DFT results

* Ca8Rh (Fm-3m): r²SCAN formation energy -0.1 eV/atom
* Ga4Sb3N (Pm-3m): BEEF-vdW (remark: without LO-TO splitting) highest optical phonon frequency at Γ 176 cm-1